{"formula": "film of tetragonal TiAl(110) on monoclinic SrBiO3(010)", "xc": "r2SCAN+rVV10", "shortest distance across the interface [angstrom]": 1.80, "interface dipole barrier [eV]": -0.153}
{"formula": "I4/mmm TiAl3(101) on Fm-3m BaS(100)", "xc": "r2SCAN+rVV10", "shortest distance across the interface [angstrom]": 2.37, "interface dipole barrier [eV]": 1.91}
{"formula": "I4/m Nb5Se4(110) on R-3c Al2O3(01-12), fit 2", "xc": "r2SCAN+rVV10", "shortest distance across the interface [angstrom]": 2.33, "interface dipole barrier [eV]": 0.147}
{"formula": "film of hexagonal Mg(10-10) on orthorhombic GdAlO3(110)", "xc": "r2SCAN+rVV10", "shortest distance across the interface [angstrom]": 2.03, "interface dipole barrier [eV]": 0.929}
{"formula": "film of cubic ZrRu(100) on wurtzite-stannite Cu2HgSiSe4(010)", "xc": "r2SCAN+rVV10", "shortest distance across the interface [angstrom]": 2.61, "interface dipole barrier [eV]": -0.611}
{"formula": "film of face-centered cubic Al(111) on bixbyite Lu2O3(110), coincidence cell 4", "xc": "r2SCAN+rVV10", "shortest distance across the interface [angstrom]": 1.82, "interface dipole barrier [eV]": 2.16}
{"formula": "film of monoclinic NbTe2(10-1) on cubic CdSe(110)", "xc": "r2SCAN+rVV10", "shortest distance across the interface [angstrom]": 3.24, "interface dipole barrier [eV]": -0.0730}
{"formula": "film of cubic Fe(110) on B3 AlSb(110)", "xc": "r2SCAN+rVV10", "shortest distance across the interface [angstrom]": 2.41, "interface dipole barrier [eV]": 0.527}
{"formula": "Fm-3m Pt(111) on Fm-3m HfO2(111)", "xc": "r2SCAN+rVV10", "shortest distance across the interface [angstrom]": 2.17, "interface dipole barrier [eV]": 0.516}
{"formula": "Fm-3m Co(111) on P63/mmc Ti(0001)", "xc": "r2SCAN+rVV10", "shortest distance across the interface [angstrom]": 2.36}
{"formula": "film of A15 Nb3Au(100) on anticotunnite Cs2S(100)", "xc": "r2SCAN+rVV10", "shortest distance across the interface [angstrom]": 2.46, "interface dipole barrier [eV]": 4.17}
{"formula": "film of hexagonal close-packed Lu(0001) on hexagonal WS2(0001), coincidence cell 2", "xc": "r2SCAN+rVV10", "shortest distance across the interface [angstrom]": 2.59, "interface dipole barrier [eV]": -1.09}
{"formula": "film of orthorhombic perovskite SrNbO3(010) on tetragonal BaHfN2(001)", "xc": "r2SCAN+rVV10", "shortest distance across the interface [angstrom]": 2.10, "interface dipole barrier [eV]": 1.71}
{"formula": "film of cubic CoSi(100) on trigonal CaCd2P2(0001)", "xc": "r2SCAN+rVV10", "shortest distance across the interface [angstrom]": 2.41, "interface dipole barrier [eV]": 0.875}
{"formula": "Pm-3m ScPt3(110) on C2 BaTi2O5(10-1)", "xc": "r2SCAN+rVV10", "shortest distance across the interface [angstrom]": 2.10, "interface dipole barrier [eV]": -0.101}
{"formula": "Fm-3m Au(110) on Cmc21 Si2N2O(110), fit 3", "xc": "r2SCAN+rVV10", "shortest distance across the interface [angstrom]": 2.09, "interface dipole barrier [eV]": -0.656}
{"formula": "film of NaCl-type TbAs(100) on cubic BaO(100)", "xc": "r2SCAN+rVV10", "shortest distance across the interface [angstrom]": 2.12, "interface dipole barrier [eV]": 1.89}
{"formula": "film of cubic Yb(111) on anti-K2NiF4-type Ca4P2O(001)", "xc": "r2SCAN+rVV10", "shortest distance across the interface [angstrom]": 2.92, "interface dipole barrier [eV]": 0.814}
{"formula": "film of face-centered cubic Au(111) on rhombohedral NaNO3(0001)", "xc": "r2SCAN+rVV10", "shortest distance across the interface [angstrom]": 2.74, "interface dipole barrier [eV]": 0.916}
{"formula": "film of t-HfO2(001) on monoclinic InTaO4(010)", "xc": "r2SCAN+rVV10", "shortest distance across the interface [angstrom]": 2.24, "interface dipole barrier [eV]": 1.08}
{"formula": "film of orthorhombic PdSi(101) on rhombohedral BaTiO3(11-20)", "xc": "r2SCAN+rVV10", "shortest distance across the interface [angstrom]": 1.67, "interface dipole barrier [eV]": 1.26}
{"formula": "film of orthorhombic CuTe(001) on orthorhombic MoO3(100)", "xc": "r2SCAN+rVV10", "shortest distance across the interface [angstrom]": 3.04, "interface dipole barrier [eV]": -2.13}
{"formula": "film of fcc Ni(110) on hexagonal NaO(10-10)", "xc": "r2SCAN+rVV10", "shortest distance across the interface [angstrom]": 1.81, "interface dipole barrier [eV]": 2.89}
{"formula": "film of 3C-Ag(110) on rhombohedral KTbS2(10-14)", "xc": "r2SCAN+rVV10", "shortest distance across the interface [angstrom]": 2.57, "interface dipole barrier [eV]": 1.24}